Simulation summary

* Ba2Ag2SeTeF2 in P4mm, +3% biaxial strain in the (100) plane: WC theoretical band gap 0.9 eV
* Cu2CdSiO3Se in Cm: DFT-PBEsol energy of formation -1.1 eV/atom
* Ga3AlAs2Sb2 in P3m1: PET-OMat-S (machine-learned potential) lowest optical phonon at the zone centre (negative if imaginary) 35.76 cm⁻¹, mean lattice thermal conductivity at 300 K 14.55 W/(m K), lattice thermal conductivity across the c axis at 300 K 16.86 W/(m K), lattice thermal conductivity along the c axis at 300 K 9.928 W/(m K), mean lattice thermal conductivity at 300 K with a single isotope of each element 14.74 W/(m K)
* Al7NAs6 in R3m: DFT-HSE06 theoretical band gap 0.8 eV
* InAl2NAs2 in I-4m2: DFT-PBEsol shear modulus (Hill average) 35.04 GPa, Young's modulus (Hill average) 92.44 GPa, elastic constant C11 148.5 GPa, elastic constant C12 71.25 GPa, elastic constant C13 66.29 GPa, elastic constant C33 91.14 GPa
* CdPtSn2O6 in Cmmm, at 3 GPa: DFT-HSE06 (remark: doubtful) theoretical band gap 0.3 eV
* In3Ga2PAs4 in Imm2: DFT-PBEsol (remark: without LO-TO splitting) top optical phonon 320 cm-1
* ordered Ba2Sb0.5P0.5 in Cmcm: DFT (LDA) theoretical band gap 0.0 eV